DFT results

With DFT-r2SCAN, we obtain for the (100) face of La2AgSn2 [P4/mbm] (film thickness 7.6 Å) a DOS near EF (about ±0.2 eV) of 0.693 states/eV per atom.

Calculations on the (110) face of V2RhPt3 [Pmm2] (film thickness 6.6 Å) with HISS (remark: doubtful: it includes the strain energy of another functional's geometry) yield a surface energy of 2.3 J m-2.

With DFT-HSE06, we obtain for an Os_Fe center in CuAl2-type FeGe2 (1 in every 8 substituted) (remark: doubtful) a substitutional energy of -0.8 eV.

With r²SCAN+D3(BJ), we obtain for a Mn_Te center in hexagonal GaTe [P63/mmc] (1 in every 16 substituted) a unit cell dimension a of 4.050 Å, a unit-cell edge length c of 16.46 Å, a ⟨d⟩ from the doped site to its 3 NNs of 2.610 Å and a lattice volume change on a per-atom basis of -4.094 %.

Calculations on an atomically thin sheet of InGeS3 [C2/m] (2 monolayers) with rVV10 yield a cleavage energy of 0.4 J m-2.

Calculations on MoCr2 [Fd-3m] with SCAN yield a DOS near EF (about ±0.4 eV) of 1.226 states/eV per atom.

Calculations on the (11-20) surface of ScZr2Rh4Zn [R-3m] (9.0 Å film) with DFT-r2SCAN yield a WF of 4.1 eV.

Calculations on the (001) face of BaZnCl4 [Pbcn] (film thickness 10.2 Å) with vdW-DF2 yield a conduction band minimum below the vacuum level of 3.6 eV.